Simulation summary

HfZrO$_{4}$ in Pc, no. 7, substitutional S on the O site (S$_{\mathrm{O}}$), polar orthorhombic phase, Hf and Zr in alternate (001) planes, charge -1, spin 1/2, on the O site with 1 Hf and 2 Zr at a mean 2.11 Å, about C1 symmetry, nucleus: Hf with 7 O at 2.06 to 2.24 Å, 3.29 Å from the atom with the most spin / HSE06 (remark: hardly checked against measurements for such a metal; the isotropic part lacks core polarization) / principal ¹⁷⁷Hf hyperfine value (smallest in size) 14.2 MHz / principal ¹⁷⁷Hf hyperfine value (middle in size) 16.6 MHz / principal ¹⁷⁷Hf hyperfine value (largest in size) 16.9 MHz
monoclinic HfO$_{2}$ in P2$_{1}$/c, no. 14, substitutional C on the O site adjacent to substitutional Sc on the Hf site (C$_{\mathrm{O}}$–Sc$_{\mathrm{Hf}}$), charge +1, spin 1, on the O site with 3 Hf at a mean 2.08 Å, about C1 symmetry, nucleus: Hf with 7 O at 2.03 to 2.32 Å, 3.16 Å from the atom with the most spin / HSE06 (remark: the ground state is unsure; the isotropic part lacks core polarization) / principal ¹⁷⁷Hf hyperfine value (smallest in size) 15.6 MHz / principal ¹⁷⁷Hf hyperfine value (middle in size) 16.0 MHz / principal ¹⁷⁷Hf hyperfine value (largest in size) 19.3 MHz